{"formula": "near-interface Si dangling bond with one Si–Si and two Si–O back bonds in a stack of SiO2 on Si0.75Ge0.25(110) coherently strained to Si", "case": "1.4 Å into the amorphous SiO2 from interface 1, total charge -1, reaction: Si-H → H in one of that atom's back bonds", "xc": "HISS", "remark": "one path at one site in one model; the bonds that change differ from those named; the same calculation in HSE06 missed its lab check", "energy of the transition state relative to the neutral passivated site alone and an electron at the conduction edge of Si0.75Ge0.25 [eV]": 3.04}